First-principles data

## α-cristobalite SiO2(101) slab bearing 4.9 single silanols (≡Si-OH) per square nanometer of surface, band of the Hf-O stretch of OH bonded to Hf (mixed with the bend of OH bonded to Hf; the 2nd highest in wavenumber of 3 such; one mode per cell) at the reacting site after the step O-HfCl(OH)2* + H2O → O-Hf(OH)3* + HCl (earlier: HfCl4 binds at O-H and loses Cl as HCl, then H2O replaces the grafted group's Cl with OH, releasing HCl (twice)), slab model with a cell area of 1.6 nm²
r2SCAN+rVV10 results
remark: not checked against measurements; the product may have lower forms
IR intensity per cell with the field normal to the surface: 0.3 km/mol